PdCrO2 [C2/m], (010) biaxial strain, ε = -0.75% by DFT (PBE) → magnetic moment 0.00 μB/atom
GeSi2 [Cm] by HSE06@PBE → calculated band gap 1.03 eV
AlBP2 [P-6m2] by HSE06 hybrid DFT → calculated smallest direct gap 1.603 eV
HfMoO4F2 [Pmmm], at 2 GPa by PET-OMAD-S (machine-learned potential) → volume 15.3 Å³/atom
LiAlTe2 [R3m] by rev-vdW-DF2 → calculated smallest direct gap 0.265 eV
ordered Hf0.5Ti0.5Se2, free-standing 2D crystal, in-plane ε_xx = ε_yy = +1.5% by DFT (PBE) → energy relative to the unstrained cell 3.311 meV/atom, mean in-plane stress, positive in tension 1.060 N/m
PtCu [P4/mmm], at 6 GPa by DFT (PBE) → calculated band gap 0.00 eV
Mo6PtAl [P-4m2] by DFT (PBEsol) → density of states within about 0.4 eV of the Fermi level 0.739 states/eV per atom